DFT results

trigonal ordered Mg₀.₅Cd₀.₂₅Zn₀.₂₅Te in P3m1; HSE; calculated E_gap: 2.0 eV